GGA-PBEsol predicts that TiV2CN2 in I4mm (remark: without LO-TO splitting) has a highest zone-center phonon frequency of 703 cm-1. optB88-vdW gives gamma-Sr2GeSe4 (remark: doubtful: it includes the strain energy of another functional's geometry) a formation energy of -1.34 eV/atom. PET-OMat-S (machine-learned potential) predicts that wolframite-type zinc molybdenum oxide (ε_biax = -1.5% in the (100) plane) has an energy relative to the unstrained cell of 3.531 meV/atom and a mean in-plane stress, positive in tension of -3.418 GPa. HSE06 gives Ru2Si in Fm-3m (external pressure of 12 GPa) a density of states within about 0.2 eV of the Fermi level of 0.765 states/eV per atom and a mean Fermi velocity of 6.387 10⁵ m/s. MACE-MPA-0 (machine-learned potential) predicts that SrAl2HfO6 in R3 has a formation energy of -3.23 eV/atom. GGA-PBEsol predicts that ZnSnO3 in Amm2 has a lowest optical phonon at the zone centre (negative if imaginary) of -26.74 cm⁻¹. HSE06 predicts that KLaS2 (potassium lanthanum sulfide) in P63/mmc (remark: doubtful: it includes the strain energy of another functional's geometry) has a formation energy of -2.08 eV/atom. Hartree-Fock predicts that CuAlSSe in I212121 has a volume of 22.9 Å³/atom. rev-vdW-DF2 gives LaTiC in Pmmn (using the LaScC cell parameters) a density of states within about 0.2 eV of the Fermi level of 1.080 states/eV per atom. MN15-L gives Sc2ZrPd3 in P4/mmm a calculated band gap of 0.00 eV. GGA-PBEsol gives KLi2F3 in Immm a calculated smallest direct gap of 7.179 eV. GGA-PBEsol gives BaSrZnGe in Amm2 a volume of 31.0 Å³/atom. HISS gives D022 VPd3 in I4/mmm (ε_biax = +1% in the (001) plane) (remark: doubtful) an energy relative to the unstrained cell of 1.671 meV/atom and a mean in-plane stress, positive in tension of 1.724 GPa. AM05 gives LaAuSb in P63mc a density of states within about 0.2 eV of the Fermi level of 0.709 states/eV per atom. GGA-PBEsol predicts that V5RhZn2 in P-4m2 (remark: doubtful) has a resistivity from phonons at 300 K (in the basal plane) of 97.36 μΩ cm, a resistivity from phonons at 300 K (along c) of 152.6 μΩ cm, an electron-phonon coupling constant λ of 0.828 and an electrons' mean free path at 300 K of 1.171 nm. HSE06 predicts that W2Co3Al in Cmmm (-3.6% biaxial strain in (001), no Poisson relaxation) has a calculated band gap of 0.00 eV. PET-OMAD-S+D3(BJ) (machine-learned potential) predicts that CsRbTe2 in Pmc21 has a volume of 36.7 Å³/atom. PBEsol+D3 predicts that LaAu2ZnSi in I-4m2 (using the LaAu2ZnAl cell parameters) has a density of states within about 0.2 eV of the Fermi level of 0.440 states/eV per atom. HSE06 gives Fe4Al3Si in P4/mmm (remark: doubtful: it relaxed to a cell whose proportions differ from the given one's by over 8%) a lowest optical phonon at the zone centre (negative if imaginary) of 105.6 cm⁻¹. HSE06 gives ordered Cd0.2Zn0.8O in R3m (ε_biax = +3% in the (0001) plane) a calculated band gap of 1.78 eV. LDA predicts that AgAuBr2Cl2 in P-1 (ε_biax = -3% in the (001) plane) has a calculated band gap of 0.27 eV. HSE06 gives Sc2TiZnC in P4/mmm a formation energy of -0.53 eV/atom. MACE-MPA-0 (machine-learned potential) predicts that Mn2Fe2PdPt in P2/m (remark: not the ground state) has a bulk modulus of 105 GPa. HSE06 predicts that Sc2HfIr2 in P-3m1 has a calculated band gap of 0.00 eV. BEEF-vdW predicts that Pb4SSe2Te in P2/m (-0.8% biaxial strain in the (001) plane) has a volume of 31.3 Å³/atom. GGA-PBEsol gives Be2Cd2SeTe3 in Amm2 a volume of 26.2 Å³/atom. vdW-DF-cx predicts that HfAlC2 in P4/mmm (-2.4% uniaxial deformation along [001]) has a density of states within about 0.2 eV of the Fermi level of 0.588 states/eV per atom, a mean Fermi velocity of 4.490 10⁵ m/s, an energy relative to the unstrained cell of 6.886 meV/atom and a uniaxial stress, positive in tension of -8.368 GPa. LDA predicts that Ag3Cd2BiO6 in C2/m (-1% biaxial strain in the (010) plane) has a volume of 15.2 Å³/atom. SCAN gives ScGaAl2N4 in P-42m a mean electron effective mass of 0.31 m_e. Stillinger-Weber (force field) gives Cd3Hg2STe4 in Imm2 (remark: without LO-TO splitting) a highest zone-center phonon frequency of 354 cm-1. LDA predicts that BaCaCd2Ag2 in P-3m1 has a volume of 25.4 Å³/atom. SevenNet-l3i5+D3(BJ) (machine-learned potential) predicts that ZnBiBr in Cmcm (remark: doubtful: it relaxed to a cell whose proportions differ from the given one's by over 8%) has a volume of 31.1 Å³/atom.